Computed values

Zr3TaAu8 (space group #71) was studied in SevenNet-0 (machine-learned potential), where its lowest zone-centre optic mode frequency (negative when imaginary) equals 22.20 cm⁻¹.

Within SevenNet-0 (machine-learned potential), MnFe3Se4 (space group P-42m) is found to have a lowest zone-centre optic mode frequency (negative when imaginary) of 82.81 cm⁻¹.

Within PET-MAD-S 1.6 (machine-learned potential), Mg2TlAl2 (space group P2/m) is found to have a lowest zone-centre optic mode frequency (negative when imaginary) of 51.31 cm⁻¹.

Within MACE-MPA-0 (machine-learned potential), RbAlI4O12 (space group #5) is found to have a lowest zone-centre optic mode frequency (negative when imaginary) of -59.96 cm⁻¹.